[PBEsol] ZrMo3N4 in Pm-3m: density = 8.74 g/cm³, energy above competing phases = 317 meV/atom, states at Fermi level = 0.70 per eV per atom
[r2SCAN] tetragonal Cu6Fe2SnS8 in P-4m2: density = 4.73 g/cm³, energy above competing phases = 9 meV/atom, cohesive energy = 3.95 eV/atom [experiment: density 4.66 g/cm³ (mawsonite)]
[r2SCAN] rhombohedral V7Zn in R-3m: density = 6.55 g/cm³, energy above competing phases = 24 meV/atom, cohesive energy = 4.27 eV/atom, states at Fermi level = 0.95 per eV per atom
[r2SCAN] monoclinic MgTiN2 in P2/c: density = 4.25 g/cm³, energy above competing phases = -119 meV/atom, cohesive energy = 5.56 eV/atom
[r2SCAN] monoclinic Ca2Cu6As5 in C2/m: density = 6.29 g/cm³, energy above competing phases = 16 meV/atom, cohesive energy = 3.66 eV/atom, states at Fermi level = 0.24 per eV per atom
[r2SCAN] orthorhombic SrPt3O6 in Cmmm: density = 10.33 g/cm³, energy above competing phases = 26 meV/atom, cohesive energy = 4.74 eV/atom
[r2SCAN] Ti3AsN in Cmcm: density = 5.83 g/cm³, energy above competing phases = -34 meV/atom, cohesive energy = 5.73 eV/atom, states at Fermi level = 0.44 per eV per atom
[r2SCAN+rVV10] Y5Ga2Sb2 in Cmce: density = 5.76 g/cm³, energy above competing phases = -23 meV/atom, cohesive energy = 4.73 eV/atom, states at Fermi level = 0.34 per eV per atom
[PBEsol] orthorhombic Sc2CoCuSn2 in Pmc21: density = 6.99 g/cm³, energy above competing phases = 36 meV/atom, states at Fermi level = 0.57 per eV per atom
[r2SCAN] Sr2PtAs2 in Immm: density = 6.93 g/cm³, energy above competing phases = 31 meV/atom, cohesive energy = 4.19 eV/atom, states at Fermi level = 0.02 per eV per atom
[r2SCAN] orthorhombic SrSn2O5 in Pbam: density = 6.02 g/cm³, energy above competing phases = 17 meV/atom, cohesive energy = 5.05 eV/atom
[r2SCAN] monoclinic Ti4TaC4 in C2/m: density = 6.73 g/cm³, energy above competing phases = 0 meV/atom, cohesive energy = 7.29 eV/atom, states at Fermi level = 0.31 per eV per atom